[HSE06] CdGe₆W₃Zn₂ in Fmmm: calculated band gap = 0.00 eV
[r2SCAN] HfLi in P4/nmm: ρ × λ parallel to the c axis = 19.11 10⁻¹⁶ Ω m²
[r2SCAN] BaZn in P4/mmm: ΔHf = -0.16 eV/atom
[optB88-vdW] MoZn in P2₁/m: density of states within about 0.2 eV of the Fermi energy = 0.457 states/eV per atom, avg. Fermi velocity vF = 4.193 10⁵ m/s
[AM05] Cu₂HgSeSiTe₃ in Cm, uniaxial [100] strain of -3.6%: V/N = 26.5 A^3/atom
[PET-MAD-S 1.6 (machine-learned potential)] TeZn, -0.5% isotropic strain within the (001) plane: strain energy Es = 0.317 meV per atom, average in-plane normal stress (+ tensile, − compressive) = -0.344 GPa
[HSE06] Hf2BC in Amm2: calculated band gap = 0.00 eV
[PBEsol] GaMg₂Ti in P4/mmm: θD^el = 451.2 K
[MACE-MPA-0 (machine-learned potential)] FeMnP₂Zr in F222: V/N = 12.9 A^3/atom
[r2SCAN] Ga₂N₃ScZr₆ in C2/m: lowest optical phonon frequency at Γ (imaginary shown as negative) = 48.35 1/cm
[r2SCAN] CaMnO₈S₂ in C2/m (remark: doubtful: two programs disagree under PBEsol): lowest optical phonon frequency at Γ (imaginary shown as negative) = -40.31 1/cm
[r2SCAN+SOC] C₅Ge₄Si₃ in P3m1: density of states within about 0.4 eV of the Fermi energy = 0.144 states/eV per atom
[HSE06+D3(BJ)] BrSe₂ in C2/m, using the Se₂Cl cell parameters: calculated Eg^dir = 1.732 eV
[HSE06] InPd₃Pt₄ in I4/mmm: density of states within about 0.2 eV of the Fermi energy = 0.904 states/eV per atom
[r2SCAN] Ta3Nb2 in R-3m: lowest optical phonon frequency at Γ (imaginary shown as negative) = 104.5 1/cm
[r2SCAN] AuBaSr₃Zn in Pmm2: ΔHf = -0.26 eV/atom
[PBEsol] RuV₄W in P4/mmm: ΔHf = -0.22 eV/atom
[HSE06] AlBi₃In₂ in Cm: calculated band gap = 0.00 eV
[r2SCAN] Ge₄Se₇Te in P3m1: polycrystalline shear modulus in the Voigt-Reuss-Hill approximation = 11.96 GPa, VRH-averaged elastic modulus E = 31.13 GPa, highest Γ-point phonon frequency of the simulation cell = 271.4 1/cm, Hill-averaged Poisson ratio = 0.301, longitudinal sound velocity vl (polycrystalline) = 2.797 km s⁻¹, transverse wave speed cT in a polycrystalline solid = 1.491 km s⁻¹
[LDA] La₄OSe₃ in Pm-3m (remark: doubtful: the cell and its end members may not have kept one structure): mixing energy relative to LaSe and LaO in the Fm-3m structure = 258.9 meV per atom
[PBEsol] AgCuO2 in C2/m (remark: without LO-TO splitting): highest phonon wavenumber at q = 0 (without LO–TO splitting) = 588 1/cm
[WC] HfMoTa₂ in P4/mmm: ΔHf = -0.03 eV/atom
[rMS-RPBEl] Mo₃N in P-6m2: ΔHf = 0.04 eV/atom
[HSE06] Ga₂PSb in Pmc2₁, using the Al₂PSb cell parameters: calculated Eg^dir = 0.826 eV